With r2SCAN+D3(BJ), we obtain for ordered GeS0.5Te1.5 [Cm] ((001)-plane biaxial strain: +1.6%, cell clamped out of plane) (remark: doubtful: a control may not isolate what it is meant to, or may not be quite as described) an energy difference ΔE with respect to the unstrained lattice of 2.784 meV atom⁻¹ and a direction-averaged in-plane stress σip (positive for tension) of 0.805 GPa.
With TM, we obtain for the rhenium boride ReB [Pnma] a volume of 10.1 Å^3/atom.
With rMS-RPBEl, we obtain for magnesium germanium nitride (MgGeN2) [P3m1] a volume of 12.3 Å^3/atom.
With MS-PBEl, we obtain for CoIr3S4Sb4 [R3] a calculated VBM–CBM gap of 1.14 eV.